Q: What does r²SCAN give for La₄CAs [No. 15]?
A: The La–C nearest-neighbor distance is 2.54 Å and the La–As nearest-neighbor distance is 3.05 Å.

Q: What does r²SCAN give for Al₅Co₄Si [No. 12]?
A: The Co–Si nearest-neighbor distance is 2.28 Å and the Co–Al nearest-neighbor distance is 2.38 Å.